Within r²SCAN, IrPS [Pca21] is found to have an electric field gradient V_zz at Ir of -3.78 ×10²¹ V/m², a (V_xx − V_yy)/V_zz at the Ir site of 0.53, a size of the Ir NMR quadrupolar coupling C_Q of 74.6 MHz and a max. NQR freq. (Ir) of 39.0 MHz.
LiPb(CO3)2 [R-3] was studied in r²SCAN, where its hole eff. mass (ab plane) equals 3.8 m0.
Within r²SCAN, La2AuIn7 [P4mm] is found to have an electric field gradient V_zz at Au of -0.27 ×10²¹ V/m², a (V_xx − V_yy)/V_zz at the Au site of 0.00, a size of the Au NMR quadrupolar coupling C_Q of 3.53 MHz and a max. NQR freq. (Au) of 1.77 MHz.
Within r2SCAN + spin-orbit coupling, CrRu5Si4 [#123] is found to have an orbital moment μ_L of Cr for spins parallel to the c axis of -0.002 μ_B and a Cr orbital magnetic moment (spin quantization axis along a) of -0.009 μ_B.
Within r²SCAN, Ta3C [#166] is found to have a lowest plasmon frequency of 19.72 eV.
Within r2SCAN+U with HSE06's shift, a-AlLaYON (37.3 at.% Al, 3.5 at.% La, 2.6 at.% Y, 39.6 at.% O and 17 at.% N) (remark: a learned potential made the glass) is found to have a computed optical gap E_opt from Tauc extrapolation of 4.541 eV and a refractive index at 633 nm of 1.866.
IrPdPt2 [P4/mmm] was studied in r²SCAN, where its electric field gradient V_zz at Ir equals 0.95 ×10²¹ V/m², its (V_xx − V_yy)/V_zz at the Ir site equals 0.00, its size of the Ir NMR quadrupolar coupling C_Q equals 18.7 MHz and its max. NQR freq. (Ir) equals 9.35 MHz.
sulvanite Cu3VS4 [P-43m] (on the r2SCAN structure) was studied in G0W0 from HSE06, where its computed minimum direct band gap equals 2.40 eV.